DFT results

RbLiGeF₆ (P312) / HSE06+BSE / lowest direct exciton binding energy 3.211 eV / EX (lowest bright state) 6.391 eV / strong optical absorption onset E_onset at 10 μm⁻¹ 6.195 eV / reflectance R at λ = 589 nm 3.282 % / index of refraction at 589 nm 1.442
FeMn₂Ni (P2/m) / r²SCAN+SOC / magnetic moment 2.1 μ_B/atom